At the r²SCAN level, Zn substituting for Cu (6-fold site) in BaCu4P2 (R-3m) (1 in 16) shows a mean density of states in a window of roughly ±0.4 eV centred on E_F of 0.226 states/eV per atom.

According to r²SCAN+D3(BJ), Bi substituting for Sn (site 1 of 2) in SnGe4 (Cm) (1 in 6) has a mean density of states in a window of roughly ±0.4 eV centred on E_F of 0.160 states/eV per atom.

At the optB86b-vdW level, Zn substituting for Co (12-fold site) in Co4N (Pm-3m) (1 in 32) shows a mean density of states in a window of roughly ±0.4 eV centred on E_F of 1.185 states/eV per atom, a spin polarisation near the Fermi level of -65.07 %, a total magnetization of the cell of 45.81 μB and a max. atomic spin moment m_s of 1.901 μB.

According to r²SCAN+SOC, a Pb-for-Ti substitution in TiPdTe4 (#164) (substitution level 1/4) has a mean density of states in a window of roughly ±0.4 eV centred on E_F of 0.394 states/eV per atom.

According to r²SCAN, ZrNb7Ni (#44) has a mean density of states in a window of roughly ±0.4 eV centred on E_F of 1.020 states/eV per atom and an excess enthalpy over a mechanical mixture of I4/mmm Zr8Ni and I4/mmm Nb8Ni of 33.12 meV/atom.

At the r²SCAN+SOC level, Sc6Ag5Bi (Immm) shows a mean density of states in a window of roughly ±0.4 eV centred on E_F of 0.883 states/eV per atom.

According to r²SCAN, a P-for-C substitution (next to 6 Ti) in HfTi4C2N3 (#160) (substitution level 1/8) has a mean density of states in a window of roughly ±0.4 eV centred on E_F of 0.336 states/eV per atom.

At the PBEsol level, rock-salt ScN (#225) shows a mean density of states in a window of roughly ±0.4 eV centred on E_F of 0.042 states/eV per atom, an arithmetic mean of the Voigt and Reuss shear moduli of 166.5 GPa, a VRH Young's modulus of 396.8 GPa, a C11 of 429.9 GPa, a C12 of 106.3 GPa and a C44 of 169.8 GPa.

At the optB88-vdW level, La3Pd3Ag3Al5Ga (P2) (far pair) shows a mean density of states in a window of roughly ±0.4 eV centred on E_F of 0.657 states/eV per atom.

According to BEEF-vdW, a neutral Ag-on-Ga antisite (site 1 of 2) in Ag12Ga3Sn (#123) (supercell of 32 atoms) (remark: doubtful) has a mean density of states in a window of roughly ±0.4 eV centred on E_F of 0.332 states/eV per atom.

At the HSEsol level, a neutral vacant Bi site (site 1 of 4) in CaLa2Bi9 (#123) (supercell of 24 atoms) shows a mean density of states in a window of roughly ±0.4 eV centred on E_F of 0.511 states/eV per atom.

According to r²SCAN+SOC, an As-for-Si substitution in Cu5Si2S7 (#1) (substitution level 1/4) has a mean density of states in a window of roughly ±0.4 eV centred on E_F of 0.385 states/eV per atom.